First-principles data

ωB97M-V//ωB97X-D3(BJ) run on gaseous RhCp(thf), name: (cyclopentadienyl)(tetrahydrofuran)rhodium (remark: a ground state's spin is unsure) finished: Rh 5s share of the extra electron's orbital in the fragmented anion = 84 %, share of the extra electron's orbital in the fragmented anion that lies outside the free atoms' occupied shells = 11 %, root-mean-square radius of the extra electron's orbital in the fragmented anion = 2.4 Å